## NbOI₂-type NbOCl₂ monolayer, at -2% biaxial strain, uniform polarization reversal at fixed lattice
DFT-r2SCAN results
remark: not checked against measurements
switching energy barrier: 1.08 meV per 8-atom cell